Computed values

At the PBEsol level, a Li atom occupying a Na lattice site (Li_Na) in NaCl-type NaI (1 of 16 replaced) shows a substitution energy of 0.17 eV. At the r2SCAN0 level, InAs shows a calculated band gap of 1.62 eV. When it is measured, the band gap is 0.36 eV (zinc blende). At the PBEsol level, the (100) surface of Ni2GaSb in Pmn21 (3.7 Å film) shows a surface energy of 1.23 J/m2. At the PBEsol level, TiGaO3 in R3c shows a density of 5.403 g/cm³, a mean distance to the nearest neighbour of 1.942 Å, a lattice constant a of 5.090 Å, a lattice constant c of 13.61 Å and a mean distance from Ga to its 6 nearest neighbours of 2.038 Å. According to SevenNet-0 (machine-learned potential), the (100) surface of FeCoNi in I4mm (6.1 Å film) has a surface energy of 2.21 J/m2. According to r2SCAN+D3(BJ), a sheet of CdCl2 in R-3m (3 layers) has a mean distance to the nearest neighbour of 2.643 Å, a height between the outermost atoms of 14.65 Å and a mean spacing of the layers of 5.876 Å. According to PBE, the (11-20) face of In2AlSbAs2 in P3m1 (4.4 Å thick layer) has a mean distance to the nearest neighbour of 2.567 Å, a distance between the film's outermost nuclei of 3.268 Å and a shortest distance between two atoms of 2.429 Å. According to MACE-MPA-0 (machine-learned potential), FePd in R-3m (remark: without LO-TO splitting) has a highest zone-center phonon frequency of 225 cm-1. According to r²SCAN, a neutral Cu antisite on the Ge site (Cu_Ge) in Cu3Ge in P-6m2 (36-atom supercell) (remark: doubtful) has a density of states within about 0.4 eV of the Fermi level of 0.301 states/eV per atom. At the PET-OMat-S (machine-learned potential) level, Ni2GaAs in Pmc2_1 shows a formation energy of -0.32 eV/atom. At the PBEsol level, the (11-20) face of In2CS in R3m (5.7 Å thick layer) shows a surface energy of 0.94 J/m2. At the PBE+D3(BJ) level, a neutral missing Al atom (v_Al) in a sheet of MgAl2H8 (44-atom supercell) shows a net spin moment of the cell of 3 μB and a largest spin moment on one atom of 0.372 μB. According to rev-vdW-DF2, a B atom occupying a C lattice site (B_C) (site 1 of 2) in Si3CGe2 in Cm (1 of 6 replaced) (remark: doubtful: it includes the strain energy of another functional's geometry) has a substitution energy of -0.71 eV. According to PET-OMat-S+D3(BJ) (machine-learned potential), a neutral Ga-on-Te antisite (site 2 of 2) in InGa3Te2S2 in P3m1 (32-atom cell, from the pure elements) has a formation energy of 2.06 eV. According to PBEsol, the (010) surface of alpha-HGaO2 in Pnma (6.0 Å film) has an electron affinity of 4.41 eV. At the PBEsol level, vacancy-ordered double perovskite Cs2SnBr6 shows a highest zone-centre vibration of the computed cell of 205.8 cm⁻¹.